Calculated properties

Q: What does HSE06 (on a learned potential's structures, which DFT didn't relax again where its forces were small, with any size correction from that potential's own relaxations, and in HSE06's lattice) give for YNbN2 in P6_3/mmc?
A: The HSE06 migration barrier of interstitial Cu along the lowest-energy path is 1.789 eV.

Q: What does r2SCANh give for Bi4SnSi5O18 in Pm?
A: The theoretical minimum vertical gap between the valence and conduction bands is 4.68 eV, the theoretical fundamental gap including spin–orbit effects is 4.43 eV, the D_calc is 5.73 g/cm3 and the formation energy with respect to competing phases is 57 meV per atom.

Task: estimate the HSE06 result for Ag2HgGeTe2Se2 in C2.
Answer: theoretical minimum vertical gap between the valence and conduction bands 0.58 eV and theoretical fundamental gap including spin–orbit effects 0.43 eV

Q: What does PBEsol give for ScNb2Al4 in I4/mmm?
A: The magnetic moment is 0.00 μ_B/atom.

Task: estimate the r2SCAN result for the (001) surface of Au7CdAl2 in I4/mmm.
Answer: WF 4.23 eV

Task: estimate the r2SCAN result for MnCo8 in I4/mmm (face: (0 0 1)).
Answer: {001} Wulff area fraction 9 %

Q: What does r2SCAN+rVV10 give for Bi16FeGe16Te47 in P1?
A: The average volume per atom is 33.6 Å^3/atom.

Task: estimate the r2SCAN+U result for the (100) surface of orthorhombic Cr2Mo3O12 in Pbcn.
Answer: E_ads(H) on an anion -0.10 eV

Q: What does r2SCAN+rVV10 give for the (20-21) surface of Gd3Mg3In2Pb in P-62m?
A: The specific surface energy is 1.10 J m⁻².

Q: What does LDA give for the (11-1) facet of CuGeSiP3 in Cm?
A: The specific surface energy is 0.88 J m⁻².

Task: estimate the r2SCAN result for the (0001) facet of Ni2Si3 in P6_3/mmc (remark: on (0001), O next to Si, H to Ni).
Answer: EFS(H2O dissociation, adjacent fragments, r²SCAN) -1.23 eV

Q: What does HSEsol give for Ag2CuPTe4 in I-4?
A: The magnetic moment is 0.00 μ_B/atom.

Task: estimate the HSE06 result for Cs3CoBr5 in I4/mcm.
Answer: theoretical minimum vertical gap between the valence and conduction bands 4.14 eV

Q: What does r2SCAN give for the (0001) facet of RbZr4S8 in R-3m?
A: The WF is 2.67 eV.

Task: estimate the the study of a defect (r2SCAN, against HSE06's band edges) result for Ca on In's site in In6MoO12 in R-3.
Answer: E_form (mid-gap Fermi level, growth conditions favoring the defect) 2.05 eV

Task: estimate the r2SCAN result for YZnAl in P6_3/mmc.
Answer: bulk modulus 75 GPa